Simulation summary

HoSn₂Zn (P4/nmm); r2SCAN; electrons per atom (filled shells, Ho 5d): 2.5; band centre from the Fermi level (filled shells, Ho 5d): -2.41 eV; electrons per atom (filled shells, Zn 3d): 10; band centre from the Fermi level (filled shells, Zn 3d): -7.78 eV; electrons per atom (filled shells, Sn 5s): 1.5; band centre from the Fermi level (filled shells, Sn 5s): -7.40 eV
Cl₆K₃Ru (P2₁/c); r2SCAN+rVV10; energy above hull: 23 meV/atom; cohesive energy: 3.44 eV/atom; density: 2.65 g/cm³
K2BaPuO4 (P2/m); r2SCAN shifted to the HSE06 gap; refractive index at long wavelengths: 1.84; electronic permittivity: 3.38; refractive index at 589 nm: 1.87; birefringence at long wavelengths: 0.153; birefringence at 589 nm: 0.172; Abbe number: 31
As₃PSc₈Se₃ (R-3m); r2SCAN; absorption of a small sphere in water (400 to 700 nm): 13 μm²/μm³; absorption of a small sphere in water (700 to 1350 nm): 14 μm²/μm³